DFT results

formula  space group  system  functional  result  expt.
CeAu2In  Fm-3m  -  GGA-PBEsol  density ρ 12.59 g/cm³; decomposition energy (negative if stable) -15 meV per atom; DOS(EF) 1.13 per eV per atom  -
Lu₁₇Al₆MoO₃₆  P1  -  PBE0  density ρ 8.53 g/cm³; decomposition energy (negative if stable) 51 meV per atom  -
Sc3Mg4Al  P4mm  -  GGA-PBEsol  density ρ 2.49 g/cm³; decomposition energy (negative if stable) 18 meV per atom; DOS(EF) 0.65 per eV per atom  -
ThIrSn  P-62m  -  r²SCAN  density ρ 13.24 g/cm³; decomposition energy (negative if stable) -132 meV per atom; energy of cohesion 6.41 eV/atom; DOS(EF) 0.22 per eV per atom  -
gadolinium oxytelluride  I4/mmm  -  r²SCAN  density ρ 7.95 g/cm³; decomposition energy (negative if stable) -146 meV per atom; energy of cohesion 6.39 eV/atom  -
COF₂  P4̄2₁m  -  r2SCAN+rVV10  density ρ 2.01 g/cm³; decomposition energy (negative if stable) 156 meV per atom; energy of cohesion 4.72 eV/atom  COF2 (phase not stated): density = 1.388 g/cm³ (83 K, solid at -190 C)
Ho4Pd4Ga16H  Cm  no spin  r²SCAN  density ρ 8.46 g/cm³; DOS(EF) 0.25 per eV per atom  -
Cu₂SiTe₃  Cc  -  r²SCAN  density ρ 5.73 g/cm³; decomposition energy (negative if stable) 23 meV per atom; energy of cohesion 3.32 eV/atom  Cu2SiTe3 (phase not stated): density = 5.47 g/cm³
Y₂ThCo  Pnma  -  r²SCAN  density ρ 7.25 g/cm³; decomposition energy (negative if stable) -23 meV per atom; energy of cohesion 4.84 eV/atom; DOS(EF) 0.87 per eV per atom  -
Nd₂ZnPtO₆  P2₁/c  -  HSE  density ρ 8.73 g/cm³; decomposition energy (negative if stable) -4 meV per atom  -
Ta8Nb3W2  P-1  -  r²SCAN  density ρ 15.15 g/cm³; decomposition energy (negative if stable) 5 meV per atom; energy of cohesion 7.64 eV/atom; DOS(EF) 1.04 per eV per atom  -
Zr4Zn3  P6/mmm  -  r²SCAN  density ρ 7.07 g/cm³; decomposition energy (negative if stable) 19 meV per atom; energy of cohesion 4.14 eV/atom; DOS(EF) 0.87 per eV per atom  -
MgB  Cmcm  -  r²SCAN  density ρ 2.38 g/cm³; decomposition energy (negative if stable) 134 meV per atom; energy of cohesion 3.95 eV/atom; DOS(EF) 0.20 per eV per atom  -
LiSrGaN₂  C2/m  -  r²SCAN  density ρ 4.93 g/cm³; decomposition energy (negative if stable) -13 meV per atom; energy of cohesion 3.91 eV/atom  LiSrGaN2 (monoclinic): density = 4.914 g/cm³ (173 K, calculated from X-ray cell)
Y3Ge4  Cmcm  -  r²SCAN  density ρ 5.96 g/cm³; decomposition energy (negative if stable) 1 meV per atom; energy of cohesion 4.85 eV/atom; DOS(EF) 0.28 per eV per atom  -
Cu7PdP8N16  I-4  -  B3LYP  density ρ 5.28 g/cm³; decomposition energy (negative if stable) 91 meV per atom  -
chalcopyrite ZnGeSb2  I-42d  -  r2SCAN+rVV10  density ρ 5.65 g/cm³; decomposition energy (negative if stable) 15 meV per atom; energy of cohesion 2.86 eV/atom  -
Fe₃Co₃Si₂  R3m  -  r²SCAN  density ρ 7.68 g/cm³; decomposition energy (negative if stable) -2 meV per atom; energy of cohesion 5.06 eV/atom; DOS(EF) 0.18 per eV per atom  -
Ba₆Ag₅  Immm  -  r²SCAN  density ρ 5.56 g/cm³; decomposition energy (negative if stable) 38 meV per atom; energy of cohesion 2.62 eV/atom; DOS(EF) 0.94 per eV per atom  -
SrY2O4  Pnma  -  r²SCAN  density ρ 5.34 g/cm³; decomposition energy (negative if stable) -11 meV per atom; energy of cohesion 6.67 eV/atom  density = 5.28 g/cm³ (polycrystal, 298 K, 98.8% dense, geometric measurement)
BaCdSe₂  Pnma  -  r2SCAN+rVV10  density ρ 5.73 g/cm³; decomposition energy (negative if stable) 22 meV per atom; energy of cohesion 3.80 eV/atom  -
TiWTc2  Fm-3m  -  r²SCAN  density ρ 11.91 g/cm³; decomposition energy (negative if stable) -130 meV per atom; energy of cohesion 6.75 eV/atom; DOS(EF) 0.26 per eV per atom  -
Tl₃NbS₄  I4̄3m  -  r2SCAN+rVV10  density ρ 6.22 g/cm³; energy of cohesion 4.04 eV/atom  -
Zr₃PdC  Cmcm  -  r²SCAN  density ρ 7.35 g/cm³; decomposition energy (negative if stable) -5 meV per atom; energy of cohesion 6.49 eV/atom; DOS(EF) 0.54 per eV per atom  -